DFT results

When Ta2WO8 in Cm (+0.75% biaxial strain in the (001) plane) is calculated with PBEsol, the frequency of the lowest Γ-point optical mode (negative values denote imaginary frequencies) is -201.9 1/cm.
When MAX-phase GaV2C ((0001)-plane biaxial strain: +3%, cell clamped out of plane) is calculated with PBEsol, the frequency of the lowest Γ-point optical mode (negative values denote imaginary frequencies) is 91.39 1/cm.
We ran MACE-MPA-0 (machine-learned potential) on K3Ta2BiO9 in P-3m1 (+2.25% biaxial strain in the (0001) plane, other dimensions held) and found that its frequency of the lowest Γ-point optical mode (negative values denote imaginary frequencies) is 73.45 1/cm.
We ran r2SCAN on monoclinic ZnMg2S3 in #9 and found that its frequency of the lowest Γ-point optical mode (negative values denote imaginary frequencies) is 78.28 1/cm, its average electronic part of the relative permittivity is 4.243 and its n_avg (long-wavelength limit, mean over directions) is 2.060.
We ran r2SCAN on trigonal RhBa2 in #164 and found that its frequency of the lowest Γ-point optical mode (negative values denote imaginary frequencies) is 37.61 1/cm, its basal-plane resistivity due to electron-phonon scattering at room temperature is 52.68 μΩ-cm, its ρ_c (phonon-limited, 300 K) is 47.10 μΩ-cm, its λ is 0.359 and its electron mean free path (EMFP) at room temperature is 5.513 nm.
We ran PET-OMAD-S (machine-learned potential) on rhombohedral Be4HgSSe4 in #160 and found that its frequency of the lowest Γ-point optical mode (negative values denote imaginary frequencies) is 24.36 1/cm.
When tetragonal MoHf2 in #139 is calculated with PET-OMat-S (machine-learned potential), the frequency of the lowest Γ-point optical mode (negative values denote imaginary frequencies) is 86.57 1/cm.
When tetragonal ZnCd4SeTe4 in #119 ((001)-plane biaxial strain: -2.25%, cell clamped out of plane) is calculated with r2SCAN, the frequency of the lowest Γ-point optical mode (negative values denote imaginary frequencies) is 26.10 1/cm.
When tetragonal Na2GeN2 in #139 ((100)-plane biaxial strain: +1.5%, cell clamped out of plane) is calculated with HSEsol, the frequency of the lowest Γ-point optical mode (negative values denote imaginary frequencies) is 98.62 1/cm.
We ran PBEsol on tetragonal Hf2Si in #140 and found that its frequency of the lowest Γ-point optical mode (negative values denote imaginary frequencies) is 108.2 1/cm.
When hexagonal CuNi2Ru in #187 is calculated with r2SCAN, the frequency of the lowest Γ-point optical mode (negative values denote imaginary frequencies) is 97.32 1/cm.
When SrWF6 in P312 is calculated with LDA, the frequency of the lowest Γ-point optical mode (negative values denote imaginary frequencies) is -27.08 1/cm.